DFT results

F6 Ni1 Pt1 (No. 148) by DFT-r2SCAN => polycrystalline transverse sound velocity 2.243 km s⁻¹, elastic-constant Debye temperature TD 324.3 K
Al1 Cr1 Pt1 (No. 194) by DFT-PBEsol (remark: not the ground state) => elastic stiffness c13 71.38 GPa, elastic stiffness c33 158.7 GPa, elastic stiffness c44 31.32 GPa, highest spin magnetic moment among all atomic sites 2.846 μ_B, νH 0.333, aggregate compressional wave velocity VP 4.466 km s⁻¹
In3 O6 Sn2 Ti1 (No. 15) by DFT-HSE06 => magnetic moment 0.08 μB per atom
Fe1 H4 Na2 (No. 139) by DFT (LDA) (remark: doubtful) => magnetic moment 0.15 μB per atom
CoPd2PtTe6 (R-3), at 0.5 GPa by SOGGA (remark: doubtful) => density of states N(E) averaged over approximately EF ± 0.2 eV 0.469 states/eV per atom
Au1 Bi1 In2 Sn1 (No. 156), +1.5% (0001) biaxial strain by r2SCAN+rVV10 => theoretical E_gap 0.00 eV
perovskite KNiF3 (No. 221) by DFT-PBEsol => highest spin magnetic moment among all atomic sites 1.538 μ_B [experiment: ordered moment = 2.2 μB (cubic, for Ni, 4.2 K)]
L12 Fe3Ge, +1% (001) biaxial strain by PBEsol+DMFT => max. long-lived d moment (PM state) 1.879 μ_B, maximum equal-time d-shell moment 2.368 μ_B
Co1 Ni10 Rh1 (No. 139), sheared by +0.75% between the [001] and [110] axes by DFT-r2SCAN => magnetic moment 0.87 μB per atom
Mn8Ga (I4/mmm) by MACE-MPA-0 (machine-learned potential) => B0 132 GPa
Al4 Cu2 Ir1 (No. 65) by DFT-r2SCAN => length of lattice vector a 6.084 angstrom, cell length b 8.087 angstrom, c 4.078 angstrom, crystallographic density Dx 7.073 g/cc, average nearest-neighbor distance ⟨dNN⟩ 2.527 angstrom, shortest Cu–X distance (X in the first shell) 2.524 angstrom
Ag1 In5 Y6 (No. 65), ε_[001] = +1.6%, uniaxial by DFT-r2SCAN => volume per atom 26.2 Å^3/atom